Simulation summary

the reaction Co(CO)3(NO)* → Co(CO)2(NO)* + CO* on Al/Co-terminated CoAl(110) precovered with 4.4 CO per nm², 0.91 nm² cell / harmonic transition-state theory on optB88-vdW//rev-vdW-DF2 (remark: the same calculation in rev-vdW-DF2 missed its lab check on clean surfaces' barriers; no saddle was found on the path; may be too fast, as any rise to the separated fragments isn't counted) / log10 of the reaction probability per collision from the gas (300 °C, if the layer doesn't block it) 0.0
the reaction Ti(N(CH3)2)2Cl2* → Ti(CH3NCH2)(N(CH3)2)Cl2* + H* on Si-terminated C54-TiSi2(111) precovered with 13.9 H per nm², 1.36 nm² cell / harmonic transition-state theory on RPBE//rev-vdW-DF2 (remark: the surface itself rearranges; may include a further rebuilding of the surface; may be too fast, as any rise to the separated fragments isn't counted) / log10 of the reaction probability per collision from the gas (300 °C, if the layer doesn't block it) -22.1
the reaction Mo(PhEt)2* → Mo(PhEt)* + PhEt* on Mo(321) precovered with 7.8 H per nm², 1.67 nm² cell, PhEt: ethylbenzene / harmonic transition-state theory on optB88-vdW//rev-vdW-DF2 (remark: the same calculation in rev-vdW-DF2 missed its lab check on clean surfaces' barriers; any barrier to entering the layer is left out; DFT didn't follow the whole path; may be too fast, as any rise to the separated fragments isn't counted) / log10 of the reaction probability per collision from the gas (300 °C, if the layer doesn't block it) 0.0
HCOOH* dissociation into HCOO* + H* on the Ir(111) surface at an acac coverage of 1.9 nm⁻², 1.61 nm² cell, acac: acetylacetonate / harmonic transition-state theory on rev-vdW-DF2 (remark: this method missed its lab check on clean surfaces' barriers; any barrier to entering the layer is left out) / log10 of the reaction probability per collision from the gas (300 °C, if the layer doesn't block it) -0.1
the reaction HI* → H* + I* on Ru(0001) precovered with 2.9 tmm per nm², 1.02 nm² cell, tmm: trimethylenemethane / harmonic transition-state theory on RPBE//rev-vdW-DF2 (remark: any barrier to entering the layer is left out) / log10 of the reaction probability per collision from the gas (300 °C, if the layer doesn't block it) -13.4
the reaction IrCl(CO)3* → IrCl(CO)2* + CO* on Si-terminated IrSi(011) (axes b < a < c) precovered with 7.6 Cl per nm², 1.57 nm² cell / harmonic transition-state theory on optB88-vdW//rev-vdW-DF2 (remark: the same calculation in rev-vdW-DF2 missed its lab check on clean surfaces' barriers; the layer rearranges into a higher form than its reference, and a lower one may exist; may be too fast, as any rise to the separated fragments isn't counted) / log10 of the reaction probability per collision from the gas (300 °C, if the layer doesn't block it) -6.0
HCl* → Cl* + H* bond scission on Al-terminated RuAl (100) pre-covered with 5.6 Cl nm⁻², 1.07 nm² cell / harmonic transition-state theory on optB88-vdW//rev-vdW-DF2 (remark: the same calculation in rev-vdW-DF2 missed its lab check on clean surfaces' barriers; the search may have missed a lower arrangement of the layer; any barrier to entering the layer is left out) / log10 of the reaction probability per collision from the gas (300 °C, if the layer doesn't block it) 0.0
dissociation of adsorbed MoO₂Br₂ into adsorbed MoO₂Br and Br on the H-covered, Si-terminated Mo₃Si(110) surface (14.8 H nm⁻²), 1.35 nm² cell / harmonic transition-state theory on r2SCAN+rVV10//rev-vdW-DF2 (remark: the same calculation in rev-vdW-DF2 missed its lab check on clean surfaces' barriers; the barrier may be too high, as the path starts above the reactants' lowest state; the layer rearranges into a higher form than its reference, and a lower one may exist; may be too fast, as any rise to the separated fragments isn't counted) / log10 of the reaction probability per collision from the gas (300 °C, if the layer doesn't block it) 0.0
reaction Rh(CH2CHCHCH2)(Cp)* → Rh(Cp)* + CH2CHCHCH2* on Rh(111) precovered with 12.7 H per nm², 1.57 nm² cell / harmonic transition-state theory on rev-vdW-DF2 (remark: this method missed its lab check on clean surfaces' barriers; no saddle was found on the path; may be too fast, as any rise to the separated fragments isn't counted) / log10 of the reaction probability per collision from the gas (300 °C, if the layer doesn't block it) -0.1
reaction SiH₃CH₃* → SiH₂CH₃* + H* on Ni/Si-terminated NiSi(111) with 1.9 dmap (1-dimethylamino-2-propoxide) per nm² preadsorbed, 1.54 nm² cell, dmap: 1-dimethylamino-2-propoxide / harmonic transition-state theory on rev-vdW-DF2 (remark: this method missed its lab check on clean surfaces' barriers; the layer has a lower arrangement that the search missed; the saddle has no imaginary mode on a rigid slab; the barrier may be too low, as DFT didn't follow the whole path; any barrier to entering the layer is left out) / log10 of the reaction probability per collision from the gas (300 °C, if the layer doesn't block it) -1.4
the reaction Ru(CO)4* → Ru(CO)3* + CO* on Ru/Si-terminated CsCl-type RuSi(110) precovered with 5.1 Cl per nm², 0.97 nm² cell / harmonic transition-state theory on r2SCAN+rVV10//rev-vdW-DF2 (remark: the same calculation in rev-vdW-DF2 missed its lab check on clean surfaces' barriers; the barrier may be too high, as the path starts above the reactants' lowest state; the saddle has no imaginary mode on a rigid slab; the layer rearranges into a higher form than its reference, and a lower one may exist; may be too fast, as any rise to the separated fragments isn't counted) / log10 of the reaction probability per collision from the gas (300 °C, if the layer doesn't block it) 0.0
dissociation of adsorbed Si₃H₈ into adsorbed SiH₃SiH₂SiH₂ and H on the I-covered, Si-terminated NbSi₂(101̄2) surface (5.2 I nm⁻²), 1.53 nm² cell / harmonic transition-state theory on r2SCAN+rVV10//rev-vdW-DF2 (remark: the same calculation in rev-vdW-DF2 missed its lab check on clean surfaces' barriers; the surface itself rearranges; the layer rearranges into a higher form than its reference, and a lower one may exist; any barrier to entering the layer is left out; no saddle, as the path falls straight to the products) / log10 of the reaction probability per collision from the gas (300 °C, if the layer doesn't block it) -1.2
elementary step Ni(PF₃)₄* → Ni(PF₃)₃* + PF₃* on NiAl(110) with mixed Al/Ni termination / harmonic transition-state theory on optB88-vdW//rev-vdW-DF2 (remark: the same calculation in rev-vdW-DF2 missed its lab check on barriers) / log10 of the reaction probability per collision from the gas (300 °C) -8.6
Ta(CH₃)₃Cl₂(ads) → Ta(CH₃)₂Cl₂(ads) + CH₃(ads) on TaSi₂(101̄2) (Si termination, Cl precoverage 7.9 nm⁻²), 1.53 nm² cell / harmonic transition-state theory on RPBE//rev-vdW-DF2 (remark: the surface itself rearranges; counts from the reactant's rearranged layer; the top may be too high, as its layer is in a higher form than the reactant's; may include a further rebuilding of the surface; DFT didn't follow the whole path; may be too fast, as any rise to the separated fragments isn't counted) / log10 of the reaction probability per collision from the gas (300 °C, if the layer doesn't block it) -22.0
elementary step AlH(CH₃)₂* → Al(CH₃)₂* + H* on RhAl(110) (Al/Rh termination, Rh precoverage 15.8 nm⁻²), 1.01 nm² cell / harmonic transition-state theory on optB88-vdW//rev-vdW-DF2 (remark: the same calculation in rev-vdW-DF2 missed its lab check on clean surfaces' barriers) / log10 of the reaction probability per collision from the gas (300 °C) 0.0
reaction HCl* → Cl* + H* on Ni-terminated δ-Ni2Si(100) (axes b < a < c) precovered with 2.9 PF3 per nm², 1.05 nm² cell / harmonic transition-state theory on optB88-vdW//rev-vdW-DF2 (remark: the same calculation in rev-vdW-DF2 missed its lab check on clean surfaces' barriers; any barrier to entering the layer is left out) / log10 of the reaction probability per collision from the gas (300 °C, if the layer doesn't block it) 0.0
reaction ScCp3* → Sc(cyclo[CCHCHCHCH])Cp2* + H* on Al/Sc-terminated Al3Sc(111) precovered with 15.3 Al per nm², 2.03 nm² cell / harmonic transition-state theory on optB88-vdW//rev-vdW-DF2 (remark: the same calculation in rev-vdW-DF2 missed its lab check on clean surfaces' barriers; the barrier may be too high, as the path starts above the reactants' lowest state; the surface itself rearranges; a lower path, on which other bonds change too, may exist; the barrier may be too low, as DFT didn't follow the whole path; may be too fast, as any rise to the separated fragments isn't counted) / log10 of the reaction probability per collision from the gas (300 °C) -1.1
reaction Pt(CH3)2(CO)2* → Pt(CH3)(CO)2* + CH3* on Si-terminated PtSi(011) (axes b < a < c) precovered with 5.7 I per nm², 1.58 nm² cell / harmonic transition-state theory on RPBE//rev-vdW-DF2 (remark: the surface itself rearranges; the layer rearranges into a higher form than its reference, and a lower one may exist; may be too fast, as any rise to the separated fragments isn't counted) / log10 of the reaction probability per collision from the gas (300 °C, if the layer doesn't block it) -38.4
reaction Co(EtCp)2* → Co(EtCp)* + (EtCp)* on Si-terminated CoSi2(111) precovered with 6.1 Co per nm², 1.49 nm² cell / harmonic transition-state theory on r2SCAN+rVV10//rev-vdW-DF2 (remark: the same calculation in rev-vdW-DF2 missed its lab check on clean surfaces' barriers; the path may rise further; only an estimate, as no saddle converged; may be too fast, as any rise to the separated fragments isn't counted) / log10 of the reaction probability per collision from the gas (300 °C) -0.1
the reaction TaBr5* → TaBr4* + Br* on Al-terminated Al3Ta(110) precovered with 17.2 Al per nm², 1.4 nm² cell / harmonic transition-state theory on RPBE//rev-vdW-DF2 (remark: the saddle has no imaginary mode on a rigid slab; may be too fast, as any rise to the separated fragments isn't counted) / log10 of the reaction probability per collision from the gas (300 °C) -9.0
formation of SiH₂CH₃* and H* from SiH₃CH₃* on the Co/Si-terminated CoSi(100) slab with Cl preadsorbed at an areal density of 8.5 nm⁻², 1.17 nm² cell / harmonic transition-state theory on RPBE//rev-vdW-DF2 (remark: the surface itself rearranges) / log10 of the reaction probability per collision from the gas (300 °C, if the layer doesn't block it) -22.0
Rh(CH₂CHCH₂)(CO)₂* → Rh(CH₂CCH₂)(CO)₂* + H* step on RhSi(011) with Si termination, MnP prototype, axes b < a < c, and 20.2 Rh per nm² preadsorbed, 1.58 nm² cell / harmonic transition-state theory on optB88-vdW//rev-vdW-DF2 (remark: the same calculation in rev-vdW-DF2 missed its lab check on clean surfaces' barriers; the surface itself rearranges; may be too fast, as any rise to the separated fragments isn't counted) / log10 of the reaction probability per collision from the gas (300 °C) 0.0
the reaction AlH3(N(CH3)3)* → AlH3* + N(CH3)3* on Al-terminated θ-CuAl2(001) precovered with 21.9 Cu per nm², 1.46 nm² cell / harmonic transition-state theory on RPBE//rev-vdW-DF2 (remark: the layer has a lower arrangement that the search missed; the surface itself rearranges; counts from the reactant's rearranged layer; the layer is metastable; may be too fast, as any rise to the separated fragments isn't counted) / log10 of the reaction probability per collision from the gas (300 °C) 0.0
bond cleavage in MoO₂Br₂* forming MoO₂Br* + Br* on Si-terminated tetragonal MoSi₂(112) after preadsorption of 6.5 Br atoms nm⁻², 1.24 nm² cell / harmonic transition-state theory on r2SCAN+rVV10//rev-vdW-DF2 (remark: the same calculation in rev-vdW-DF2 missed its lab check on clean surfaces' barriers; the layer has a lower arrangement that the search missed; the surface itself rearranges; no saddle, and the path may rise further; may be too fast, as any rise to the separated fragments isn't counted) / log10 of the reaction probability per collision from the gas (300 °C, if the layer doesn't block it) 0.0